Simulation summary

* alpha-alumina, carbon–zirconium complex (C_O–Zr_Al), charge 0, spin 1/2, about C1 symmetry, nucleus: Al with 5 O at 1.87 to 2.05 Å and 1 C at 1.92 Å, 1.92 Å from the atom with the most spin: HSE (remark: the isotropic part lacks core polarization) isotropic hyperfine parameter a for ²⁷Al -35.3 MHz, b(²⁷Al) = (A∥ − A_iso)/2 0.54 MHz
* AlN (aluminum nitride), scandium–vacancy complex (Sc_Al–V_Al), charge -1, spin 1, about Cs symmetry, nucleus: Al with 4 N at 1.87 to 1.89 Å, 1.89 Å from the atom with the most spin, mean of 2 alike: DD-PBE0 on HSE06 geometries (remark: the isotropic part lacks core polarization) isotropic hyperfine parameter a for ²⁷Al -12.3 MHz, b(²⁷Al) = (A∥ − A_iso)/2 0.71 MHz